Calculated properties

At the r²SCAN+rVV10 level, ZrSi2-type hafnium disilicide shows a bulk modulus B_0 of 139 GPa.

According to r²SCAN, Er2GaAl3 in R-3m has a bulk modulus B_0 of 89 GPa.